Computed values

VW4Ge2Si [I4/mcm, #140], (110) surface plane by r2SCAN -> surface energy σ 2.06 J/m^2
Ba3NiZn2 [Cmcm, #63], (010) surface plane, spin-restricted by r2SCAN -> surface energy σ 0.22 J/m^2
Ta4Mo3Os [Pmmm, #47], (001) surface plane by r2SCAN -> surface energy σ 3.00 J/m^2
CuAl2BO6 [Pnma], (100) surface by r2SCAN+U -> surface energy σ 1.46 J/m^2
Mg3NiV4P16O48 [P2, #3], (11-1) surface plane by r2SCAN+U (remark: may be polar) -> surface energy σ 0.86 J/m^2
BaMgH3Br [Pnma, #62], (001) surface plane by r2SCAN -> surface energy σ 0.28 J/m^2
HfRhAs [P63mc, #186], (10-13) surface plane by r2SCAN -> surface energy σ 1.82 J/m^2
PdSe (palladium(II) selenide) [P42/mmc, #131], (101) surface plane by r2SCAN -> surface energy σ 0.56 J/m^2